Computed values

non-crystalline Al2O3 layer over a non-crystalline Si3N4 underlayer, Al atom (bonded to 4 O at 1.72 to 1.82 Å; 5.3 Å into the amorphous Al2O3 from the interface) in a stack by HSE06 ΔSCF (remark: atoms' shifts narrowly missed their lab check; one small model of the interface; the frozen core made Al's shifts 12% off in test molecules) => Al 2p binding energy shift relative to the average inside the amorphous Al2O3 -0.26 eV
the reaction CH2C(O)CHC(CH2)O* → CH2C(O)CHC(CH)O* + H* on Rh(111) by rev-vdW-DF2 => C-H bond length in the transition state (breaking bond) 1.58 Å, magnitude of the TS imaginary frequency with the slab atoms held fixed 766 cm^-1, net Bader charge of the adsorbate at the transition state -0.66 e, zero-point energy contribution to the forward activation barrier -0.17 eV